At the rev-vdW-DF2 with spin-orbit coupling level, a stack of α-In2Se3-type In2S3 (fourfold side down), α-In2Se3-type In2S3 (fourfold side up) and α-In2Se3-type In2S3 (fourfold side down) (bottom to top) in AbBcA BaCcB CaAbC stacking (stacking sequence read from the bottom up, capital letters denote anions) (remark: not checked against measurements) shows a contribution of layer 2 from the bottom to the conduction band minimum of 43 % and a contribution of layer 3 from the bottom to the conduction band minimum of 43 %.